r²SCAN+rVV10 predicts that C7H14N4OS (space group P-1) has a n(N 2p) per atom summed over filled states of 3.4, an occupied N 2p band centre relative to the VBM of -5.34 eV, a n(S 3p) per atom summed over filled states of 4.4 and an occupied S 3p band centre relative to the VBM of -1.15 eV.
DFT (r2SCAN) predicts that Y3Pt8Zn (space group R3m) has a reflectance dip wavelength of 660 nm and a reflectance R(λ<sub>dip</sub>) of 50 %.
r²SCAN+rVV10 shifted to the HSE06 gap predicts that Tl2PbGeCl6 (space group C2/m) has a calculated absorption onset relative to the band gap of 0.09 eV, a photon energy at which the direct absorption coefficient reaches 10 μm⁻¹ of 3.42 eV, an α at 589 nm (direct transitions only) of 0.00 per μm and an ideal PCE at 0.5 μm absorber thickness (direct transitions only) of 8.8 %.
DFT (r2SCAN) predicts that Mn<sub>7</sub>GaN<sub>2</sub> (space group P4/mmm) has a 11 component of the elastic stiffness tensor in Voigt notation of 249 GPa, a 12 component of the elastic stiffness tensor in Voigt notation of 40.9 GPa, a 13 component of the elastic stiffness tensor in Voigt notation of 62.5 GPa, a 33 component of the elastic stiffness tensor in Voigt notation of 258 GPa, a 44 component of the elastic stiffness tensor in Voigt notation of 68.5 GPa and a 66 component of the elastic stiffness tensor in Voigt notation of 67.1 GPa.